Q: What does r2SCAN+rVV10 give for La-doped antipolar orthorhombic Pbca HfO₂ with 12.5% La on the cation sites and 3.12% charge-compensating O vacancies on the O sites (lattice-matched to the polar phase's (001) plane under 0% biaxial strain, own minimum-energy orientation, cation disorder from a single Hf₂₈La₄O₆₂ SQS)?
A: The volume per cation site is 34.44 Å³ and the mean in-plane stress (positive if tensile) is 1.1 GPa.